{"compound": "Sb2SSe2", "space_group": "C2/m", "method": "r²SCAN+D4", "median ħω of optical transitions [eV]": 2.498}
{"compound": "Sc4TiIn5", "space_group": "P4/mmm", "system": "(101)-oriented surface, d_slab = 9.3 Å", "method": "DFT (r2SCAN)", "remark": "doubtful: two programs disagree under PBEsol", "electronic density of states near the Fermi level (within about 0.2 eV) [states/eV per atom]": 0.641, "highest spin moment of any atom [μ_B]": 0.761}
{"compound": "BaCuBSe3", "space_group": "C2/m", "system": "(001)-oriented surface, d_slab = 14.1 Å", "method": "r²SCAN+D4+SOC", "electron affinity χ [eV]": 3.2}
{"compound": "Lu2Ge2O7", "space_group": "C2/m", "system": "(110) surface, 10.7 Å film", "method": "MACE-MPA-0+D3(BJ) (machine-learned potential)", "surface energy σ [J/m2]": 1.2}